{"formula": "Cs₃LiAg₂Te₃", "sg": "Pmmn, orthorhombic", "xc": "r2SCAN+rVV10", "mean atomic volume [A^3/atom]": 34.6}
{"formula": "RbSrI₃", "sg": "Pnma, orthorhombic", "xc": "r²SCAN", "formation energy from the elements [eV/atom]": -1.88}
{"formula": "Y₂C₂I", "sg": "C2/m, monoclinic", "xc": "r2SCAN+rVV10", "bandwidth of hyperbolic dispersion [eV]": 0.34, "C*_ab": 12, "CIELAB lightness": 64, "a* (+ red, − green)": -1, "CIELAB b*": 12, "lowest of the three principal plasma energies [eV]": 1.63}
{"formula": "WB₂O₆", "sg": "Cm, monoclinic", "xc": "r2SCAN+rVV10", "magnetic moment [μB per atom]": 0.00}
{"formula": "WO₃", "sg": "R3, rhombohedral", "xc": "r²SCAN", "formation energy from the elements [eV/atom]": -2.28, "expt.": "WO3 (monoclinic, P21/c): formation enthalpy -842.7 kJ/mol, or -2.184 eV/atom (298 K)"}
{"formula": "Zr₂BTe", "sg": "P6₃/mmc, hexagonal", "xc": "r²SCAN", "mean atomic volume [A^3/atom]": 19.4}
{"formula": "RbCdScTe₃", "sg": "R3m, rhombohedral", "xc": "r²SCAN", "remark": "without LO-TO splitting", "maximum zone-center phonon frequency (no LO-TO splitting) [cm-1]": 225}
{"formula": "NaAu₄Zn₂", "sg": "I4/mmm, tetragonal", "xc": "PBEsol", "intrinsic resistivity at 300 K [uOhm cm]": 7.3}